compound, symmetry, case, method, result
SnGeO4, P321, at 2 GPa, PBE0@PBE, calculated VBM–CBM gap 4.7 eV
Al3PAsSb, "Imm2, #44", -, GGA-PBE, atomic volume 25 Å^3/atom